DFT results

Si-I, complex of a substitutional Al impurity and a substitutional Al impurity, charge -1, spin 1/2, about D3d symmetry, nucleus: Si with 4 Si at 2.36 Å, 4.37 Å from the atom with the most spin, mean of 6 alike; PBEsol on HSE06 geometries (remark: the isotropic part lacks core polarization); ²⁹Si a$_{iso}$ 1.21 MHz; axial component b of the ²⁹Si hyperfine tensor (A∥ = a + 2b) -0.26 MHz